Within RPBE//r2SCAN+rVV10, the reaction Co(CO)3(NO) → Co(CO)2(NO)* + CO* on bare Ru(0001) (1.01 nm² cell) (remark: not checked against measurements) is found to have an energy of the adsorbed products relative to the separated reactants, with surface annealing of -1.80 eV.